1. V3SnC2Ge2 (Pmm2): PBEsol density ρ 5.463 g/cc, nearest-neighbor distance averaged over all atoms 2.084 angstrom, lattice parameter a 3.376 angstrom, lattice parameter b 3.407 angstrom, unit-cell edge length c 11.65 angstrom, mean V-site bond distance (CN = 2) 1.891 angstrom
2. L12 ZrIr3 (Pm-3m): PBEsol density ρ 18.24 g/cc, nearest-neighbor distance averaged over all atoms 2.780 angstrom, lattice parameter a 3.932 angstrom, mean Ir-site bond distance (CN = 12) 2.780 angstrom; vs measured: a = 3.94 Å (L1_2)
3. ZnCd2Se3 (Cc): HSE06 density ρ 5.425 g/cc, nearest-neighbor distance averaged over all atoms 2.534 angstrom, lattice parameter a 7.333 angstrom, lattice parameter b 12.74 angstrom, unit-cell edge length c 7.315 angstrom, lattice angle β of the conventional cell 109.2 degrees
4. Rh3Nb2Mg (P4/mmm): r2SCAN density ρ 9.315 g/cc, nearest-neighbor distance averaged over all atoms 2.725 angstrom, lattice parameter a 2.934 angstrom, unit-cell edge length c 10.74 angstrom, mean Rh-site bond distance (CN = 12) 2.805 angstrom
5. Cs2Te (Fm-3m): r2SCAN density ρ 3.621 g/cc, nearest-neighbor distance averaged over all atoms 3.884 angstrom, lattice parameter a 8.969 angstrom, mean Te-site bond distance (CN = 8) 3.884 angstrom; vs measured: Cs2Te (Pnma): density 4.3 g/cm³ (pycnometric)
6. AlGa3SbAs3 (Pmm2): r2SCAN density ρ 4.977 g/cc, nearest-neighbor distance averaged over all atoms 2.491 angstrom, lattice parameter a 4.095 angstrom, lattice parameter b 4.096 angstrom, unit-cell edge length c 11.59 angstrom, mean Sb-site bond distance (CN = 4) 2.609 angstrom
7. PtTi4 (R-3m): r2SCAN density ρ 7.991 g/cc, nearest-neighbor distance averaged over all atoms 2.674 angstrom, lattice parameter a 4.476 angstrom, unit-cell edge length c 13.89 angstrom, mean Ti-site bond distance (CN = 14) 2.934 angstrom
8. Al3TlP4 (P3m1): r2SCAN density ρ 3.845 g/cc, nearest-neighbor distance averaged over all atoms 2.396 angstrom, lattice parameter a 3.953 angstrom, unit-cell edge length c 13.06 angstrom, mean Tl-site bond distance (CN = 4) 2.542 angstrom